Si vacancy (V_Si) near the SiO2/4H-SiC(11-20) interface, 4-fold C-coordinated site in 4H-SiC, 2.3 Å away from interface 1 | HSE (remark: one site in one model; the defect moves or rebonds away from this site; its rebonding leaves an atom further out short of a bond) | net magnetic moment (spin only) in charge state +2: 0.00 Bohr magnetons | shortest distance between C atoms on opposite sides of the vacancy, charge state +2: 1.49 Å
O vacancy near the o-HfO2(100)/a-SiO2 interface, orthorhombic HfO2, 5.8 Å from interface 1, Hf CN = 3 | HSE (remark: one site in one model) | net magnetic moment (spin only) in charge state -2: 0.00 Bohr magnetons | shortest distance between Hf atoms on opposite sides of the vacancy, charge state -2: 3.26 Å
As on Se's site in free-standing monolayer 1T-HfSe2 | HSE (remark: such sites, shapes and spins missed their lab check) | net spin magnetic moment (q = -1): 0.0 Bohr magnetons | nearest-neighbor As–Hf distance in charge state -1: 2.60 Å | Bader charge of the As atom in charge state -1: -1.24 e
SiO2 on Si0.75Ge0.25(001) with the in-plane lattice parameter of the Si0.75Ge0.25 fixed to that of Si, Si dangling bond (backed by two Si and one Ge, a centre of the Pb family) with B in place of the Si near the interface, 0.9 Å from interface 1 on the Si0.75Ge0.25 side | HSE (remark: one site in one model) | net magnetic moment (spin only) in charge state 0: 0.00 Bohr magnetons | shortest bond distance from the B atom, to a neighbouring Si, charge state 0: 1.975 Å | IAO charge of the B atom, charge state 0: -0.48 e
Hf_Si substitutional defect near the interface of Hf0.5Zr0.5O2(100) in its orthorhombic phase on amorphous SiO2, within a-SiO2, 1.0 Å beyond interface 2, first shell of 5 O | HSE (remark: one site in one model) | net magnetic moment (spin only) in charge state +1: 1 Bohr magnetons | shortest bond distance from the Hf atom, to a neighbouring O, charge state +1: 1.984 Å | IAO charge of the Hf atom, charge state +1: 1.59 e | highest Hirshfeld atomic spin density, on O, q = +1: 0.81 Bohr magnetons
O dangling bond (backed by two Hf) with Cl in place of the O near the interface of amorphous HfO2 on monolayer MoS2, distance from interface 2 into the amorphous HfO2: 1.4 Å | HSE06+D3(BJ) (remark: one site in one model) | net magnetic moment (spin only) in charge state 0: 0.00 Bohr magnetons | shortest bond distance from the Cl atom, to a neighbouring Hf, charge state 0: 2.445 Å | IAO charge of the Cl atom, charge state 0: -0.34 e
single Br atom on free-standing monolayer hexagonal BN with a one-ring nanopore of six missing atoms, rimmed by 6 atoms each with one H, atom at the site where it lands | RPBE-D3(0) on r²SCAN+rVV10 geometries | total m_spin: 1 Bohr magnetons
one He atom on free-standing graphene with a four-atom hole (one C and its three neighbours), at the bottom of the physisorption potential well | RPBE-D3(0) on r²SCAN+rVV10 geometries | total m_spin: 0.00 Bohr magnetons
interstitial H in the Al2O3/Si(001) interface region, 0.0 Å into the amorphous Al2O3 from interface 2, the lower (001) face of Si against Al2O3, bonded to 1 Si at charge +1, bonded to 1 Si at charge -1 | HSE (remark: one site in one model; its rebonding leaves an atom further out short of a bond) | net magnetic moment (spin only) in charge state 0: 1 Bohr magnetons | shortest bond distance from the H atom, to a neighbouring Si, charge state 0: 1.483 Å | IAO charge of the H atom, charge state 0: -0.07 e | highest Hirshfeld atomic spin density, on Si, q = 0: 0.43 Bohr magnetons
interstitial O near the interface of amorphous Al2O3 on amorphous In3GaZn2O8, 2.2 Å into the amorphous Al2O3 from interface 1, bonded to 1 Al + 1 In + 1 O at charge +2, bonded to 2 Al + 1 In at charge -2 | HSE (remark: one site in one model) | net magnetic moment (spin only) in charge state 0: 0.00 Bohr magnetons | minimum bond length at the O atom (O–O bond), charge state 0: 1.460 Å | IAO charge of the O atom, charge state 0: -0.46 e
near-interfacial arsenic vacancy in the Al2O3/In0.5Ga0.5As(110) system, distance into In0.5Ga0.5As from interface 1 of 7.1 Å, interface 1 being the upper (110) face of In0.5Ga0.5As against Al2O3, neighbours 2 Ga + 2 In | HSE (remark: one site in one model) | net magnetic moment (spin only) in charge state +1: 0.00 Bohr magnetons | shortest distance between In atoms on opposite sides of the vacancy, charge state +1: 3.11 Å
substitutional N on an O site near the amorphous Al2O3/amorphous InGaZnO4 interface, 0.6 Å from interface 2 in a-InGaZnO4, coordinated by 1 Al, 1 Ga and 1 In | HSE (remark: one site in one model; its depth differs with its charge) | net magnetic moment (spin only) in charge state +5: 0.00 Bohr magnetons | shortest bond distance from the N atom, to a neighbouring O, charge state +5: 1.210 Å | IAO charge of the N atom, charge state +5: 0.33 e
substitutional In on an Hf site near the amorphous HfO2/amorphous InGa3Zn2O8 interface, within a-HfO2, 0.6 Å beyond interface 2, first shell of 6 O | HSE (remark: one site in one model) | net magnetic moment (spin only) in charge state -1: 0.00 Bohr magnetons | shortest bond distance from the In atom, to a neighbouring O, charge state -1: 2.052 Å | IAO charge of the In atom, charge state -1: 1.15 e
W substituting for Ga, with H added, near the a-SiO2/a-InGaZnO4 interface, distance from interface 1 into the amorphous InGaZnO4: 0.3 Å | HSE (remark: one site in one model; the passivant doesn't stay bonded at the defect; its depth differs with its charge) | net magnetic moment (spin only) in charge state +2: 2 Bohr magnetons | highest Hirshfeld atomic spin density, on W, q = +2: 1.55 Bohr magnetons
interstitially incorporated O close to where the SiO2 film meets the Si(001) substrate in model 2, a-SiO2, 5.7 Å from interface 2, bonding 1 O + 1 Si (charge 0) / 2 Si (charge -2) | HSE (remark: one site in one model) | net magnetic moment (spin only) in charge state -1: 1 Bohr magnetons | shortest bond distance from the O atom, to a neighbouring Si, charge state -1: 1.708 Å | IAO charge of the O atom, charge state -1: -0.58 e | highest Hirshfeld atomic spin density, on O, q = -1: 0.85 Bohr magnetons
one N atom on free-standing monolayer 1H-MoS2 with O in place of one S of the upper face, at the deepest site | RPBE-D3(0) on r²SCAN+rVV10 geometries (remark: bonds of the sheet break open) | total m_spin: 1 Bohr magnetons
N dangling bond (backed by two Si) with Se in place of the N near the interface of SiO2 on Si3N4, distance from interface 1 into the amorphous Si3N4: 4.4 Å | HSE (remark: one site in one model) | net magnetic moment (spin only) in charge state 0: 0.00 Bohr magnetons | shortest bond distance from the Se atom, to a neighbouring Si, charge state 0: 2.229 Å | IAO charge of the Se atom, charge state 0: -0.33 e
interstitial H near the interface of SiO2 on the polar faces of GaN, 1.6 Å into the amorphous SiO2 from interface 1, the Ga face, (0001), of GaN against SiO2, bonded to 1 O at charge +1, bonded to 1 Ga at charge -1 | HSE (remark: one site in one model) | net magnetic moment (spin only) in charge state -1: 0.00 Bohr magnetons | shortest bond distance from the H atom, to a neighbouring Ga, charge state -1: 1.543 Å | IAO charge of the H atom, charge state -1: -0.12 e
Zn on Hf's site near the interface of amorphous HfO2 on amorphous InGaZn4O7, 1.0 Å into the amorphous HfO2 from interface 2, at a site bonded to 7 O | HSE (remark: one site in one model) | net magnetic moment (spin only) in charge state +2: 0.00 Bohr magnetons | shortest bond distance from the Zn atom, to a neighbouring O, charge state +2: 1.955 Å | IAO charge of the Zn atom, charge state +2: 1.52 e
interstitial H near the interface of pseudomorphic Ge on Si(001), 0.0 Å into the Si from interface 1, bonded to 1 Ge + 1 Si at charge +1, bonded to 1 Si at charge -1 | HSE (remark: one site in one model) | net magnetic moment (spin only) in charge state +1: 0.00 Bohr magnetons | shortest bond distance from the H atom, to a neighbouring Si, charge state +1: 1.553 Å | IAO charge of the H atom, charge state +1: -0.12 e
near-interfacial nitrogen vacancy in the Al2SiO5/GaN(0001) system, depth 4.1 Å in GaN, interface 1 = Ga-polar (0001) GaN meeting Al2SiO5, 4 Ga nearest neighbours | HSE (remark: one site in one model) | net magnetic moment (spin only) in charge state +1: 0.00 Bohr magnetons | shortest distance between Ga atoms on opposite sides of the vacancy, charge state +1: 3.11 Å
near-interfacial nitrogen vacancy in the Si3N4/GaN(1-100) system, within a-Si3N4, 2.5 Å beyond interface 2, first shell of 3 Si | HSE (remark: one site in one model) | net magnetic moment (spin only) in charge state +2: 1 Bohr magnetons | shortest distance between Si atoms on opposite sides of the vacancy, charge state +2: 2.73 Å | highest Hirshfeld atomic spin density, on Si, q = +2: 0.21 Bohr magnetons
extra Co atom in amorphous SiOₓ with x = 1.75, 0 charge state, average over supercells | r²SCAN (remark: the glass is a bond-switching model) | total spin magnetic moment at the top of the migration barrier: 1 Bohr magnetons | nearest-neighbor distance of Co at the transition state of migration: 2.00 Å | saddle-point strain energy of the amorphous network during migration: 1.71 eV
interstitial of Co within the atomic layer of free-standing single-layer InSe | HSE (remark: may be a broken-symmetry spin state; such sites, shapes and spins missed their lab check) | net spin magnetic moment (q = -1): 0.0 Bohr magnetons
interstitial H near the interface of amorphous HfO2 on monolayer WS2, 6.0 Å into the amorphous HfO2 from interface 1, bonded to 1 O at charge +1, bonded to 2 Hf at charge -1 | HSE06+D3(BJ) (remark: one site in one model) | net magnetic moment (spin only) in charge state 0: 1 Bohr magnetons | shortest bond distance from the H atom, to a neighbouring Hf, charge state 0: 2.319 Å | IAO charge of the H atom, charge state 0: 0.02 e | highest Hirshfeld atomic spin density, on H, q = 0: 0.42 Bohr magnetons
substitutional Si on an Hf site near the amorphous HfO2/amorphous In3GaZn2O8 interface, within a-HfO2, 1.5 Å beyond interface 1, first shell of 6 O | HSE (remark: one site in one model) | net magnetic moment (spin only) in charge state 0: 0.00 Bohr magnetons | shortest bond distance from the Si atom, to a neighbouring O, charge state 0: 1.645 Å | IAO charge of the Si atom, charge state 0: 1.71 e
O vacancy with 2 neighboring O replaced by 2 N, near the a-Al2O3/a-SiO2 interface, distance from interface 1 into the amorphous Al2O3: 0.6 Å | HSE (remark: one site in one model) | net magnetic moment (spin only) in charge state +2: 0.00 Bohr magnetons
free-standing graphene with a 16-atom hole (four rings, fused as in pyrene) whose 10 rim atoms each carry one F, N = 122 atoms in the sheet's supercell | RPBE-D3(0) on r²SCAN+rVV10 geometries (remark: the spin state depends on the k-mesh) | total m_spin: 0.02 Bohr magnetons
interstitial H in the HfO2/Si(001) interface region, 0.8 Å into the amorphous HfO2 from interface 2, the lower (001) face of Si against HfO2, bonded to 1 O at charge +1, bonded to 2 Hf at charge -1 | HSE (remark: one site in one model) | net magnetic moment (spin only) in charge state +1: 0.00 Bohr magnetons | shortest bond distance from the H atom, to a neighbouring O, charge state +1: 0.961 Å | IAO charge of the H atom, charge state +1: 0.40 e
Zn vacancy with added 2 H near the interface of amorphous Al2O3 on ZnO(11-20), 2.3 Å from interface 1 on the ZnO side | HSE (remark: one site in one model) | net magnetic moment (spin only) in charge state +1: 1 Bohr magnetons | highest Hirshfeld atomic spin density, on O, q = +1: 0.51 Bohr magnetons
Ge-Ge + 2H complex at a regular bond near the nitrided GeO2/Ge(001) interface, distance from interface 2 into the Ge: 1.1 Å | HSE (remark: one site in one model) | net magnetic moment (spin only) in charge state 0: 0.00 Bohr magnetons
single Cl atom on pristine freestanding graphene, atom at the site where it lands | rev-vdW-DF2 on r²SCAN+rVV10 geometries (remark: the spin state depends on the k-mesh) | total m_spin: 0.65 Bohr magnetons